Calculations on a (100) slab of Zn2InAl2 (I4/mmm, No. 139) (t_film = 9.9 Å) with r2SCAN yield a surface energy of 0.94 J m⁻².
Calculations on a substitutional iridium impurity at the silicon site in AlB2-type YSi2 (on 1 of 24 sublattice sites) with r2SCAN (remark: doubtful) yield an energy of substitution of -3.02 eV.
Calculations on MgAg2SnTe3Se (Cm) with PBEsol yield a V/N of 31.1 Å^3/atom.
With PBEsol+D3(BJ), we obtain for InAu2Sb (P4/mmm) a density of states within about 0.2 eV of the Fermi energy of 0.406 states/eV per atom and a ⟨vF⟩ of 10.48 10⁵ m/s.
Calculations on a neutral missing sulfur atom (site 2 of 2) in Zr2S3 (C2/m, No. 12) (30-atom host supercell) with r2SCAN yield an avg. 1NN radial relaxation around the defect (+ outward, − inward) of 0.111 Å and a maximum host-atom displacement of 0.186 Å.
Calculations on ordered LiMg0.25Zn0.25Cd0.5As (I-42m, No. 121) with PET-MAD-S 1.6 (machine-learned potential) yield a speed of sound (shear waves, polycrystal) of 2.870 km/s and a Debye temperature ΘD from the average sound velocity of 351.4 K.
With r2SCAN, we obtain for a neutral missing molybdenum atom in ScMoB2 (Amm2, No. 38) (relative to the pure elements, supercell of 28 atoms) a defect formation energy of 4.09 eV.
Calculations on the (010) surface of IrGaAl4 (I41/amd) (10.5 Å film) with HSE06 yield an electron work function of 4.51 eV.
With SG4, we obtain for a (11-20) slab of CdZn2S2Te (P3m1, No. 156) (t_film = 8.1 Å) (remark: doubtful: it includes the strain energy of another functional's geometry) a surface energy of 0.27 J m⁻².
Calculations on a substitutional bismuth impurity at the tin site (site 2 of 4) in VSn4S3Se7 (P3m1, No. 156) (on 1 of 12 sublattice sites) with rVV10 (remark: doubtful: the cells may differ in a second way, such as a distortion that only some of them made, so their differences needn't come from the stated change) yield a net spin magnetisation per cell of 3.393 Bohr magnetons.
Calculations on a (100) slab of BaZrWN4 (P21/m, No. 11) (t_film = 10.9 Å) with HSE06 yield a CBM depth below vacuum of 2.90 eV.
With r2SCAN, we obtain for Sn substituting for Ga in Ti3GaCN (P-3m1) (1 in 8) an energy of substitution of 0.21 eV.